- bare amorphous HfO2, surface Hf atom (bonded to 5 O, and to O of the adsorbate; 1.9 Å below the adsorbate-free surface's top heavy atom) beside reacted MeOH (split into CH3O (on Hf) and H (on O)), coverage 0.84 per nm²: r²SCAN+rVV10 (remark: one small patch, and a learned potential made the glass; other products may be lower) minimum Hf–O bond length 2.00 Å, largest bonded Hf–O distance 2.29 Å, r(Hf_surf–O_ads) 1.93 Å